Within B2GP-PLYP-D3(BJ)//ωB97X-D3(BJ), gas-phase dissociative attachment (e + MoO2Cl2(OH2) → O + MoOCl2(OH2)⁻, anion made up of weakly associated fragments) (remark: not checked against measurements) is found to have a thermochemical onset at 0 K of 4.34 eV.
Within B2GP-PLYP-D3(BJ)//ωB97X-D3(BJ), the gas-phase electron–HfCl2(OH) collision process yielding the HfCl(OH)⁺ fragment ion, a neutral Cl atom and 2 free electrons (remark: not checked against measurements) is found to have a thermochemical onset at 0 K of 12.19 eV.
ion-pair production in the gas phase (e + POBr → PBr⁺ + O⁻ + e) was studied in ωB97M-V//ωB97X-D3(BJ) (remark: not checked against measurements), where its thermochemical onset at 0 K equals 13.93 eV.
Within ωB97M-V//ωB97X-D3(BJ), the SiHFBr + Cl⁻ channel of DEA to gaseous SiHFClBr (remark: not checked against measurements) is found to have a thermochemical onset at 0 K of 1.29 eV.
the gas-phase ion-pair formation e⁻ + TaF5(SMe2) → TaF4(SMe2)⁺ + F⁻ + e⁻ was studied in r2SCAN-D4//ωB97X-D3(BJ) (remark: not checked against measurements), where its thermochemical onset at 0 K equals 9.27 eV.
the gas-phase dissociative electron attachment e⁻ + Mo(allyl)(CO) → Mo(CO)⁻ + allyl was studied in B2GP-PLYP-D3(BJ)//ωB97X-D3(BJ) (remark: not checked against measurements; a ground state's spin is unsure; spin-contaminated), where its thermochemical onset at 0 K equals 2.58 eV.
the process e⁻ + SnH2(PH3) → SnH2⁻ + PH3 (DEA, gas phase) was studied in B2GP-PLYP-D3(BJ)//ωB97X-D3(BJ) (remark: not checked against measurements), where its thermochemical onset at 0 K equals -0.44 eV.
the gas-phase electron–MoFCl3 collision process yielding the MoFCl2⁺ fragment ion, a neutral Cl atom and 2 free electrons was studied in CCSD(T)//ωB97X-D3(BJ) (remark: not checked against measurements), where its thermochemical onset at 0 K equals 12.41 eV.